crystal  symmetry  case  functional  change in volume [%]
FeGa2Te4  P-42m  P = 1.5 GPa  GGA-PBE  -4.336